Computed values

Crystal  Space group  Case  Method  Longest Ni bond length in the first coordination shell [angstrom]  out-of-plane strain normal to (001) [%]
orthorhombic nickel germanide  -  under biaxial strain of -2.4% in the (001) plane  GGA-PBEsol  2.838  3.195
NiPt₃Si₄  Pmc2₁  under biaxial strain of +0.75% in the (001) plane  GGA-PBE  2.918  -0.742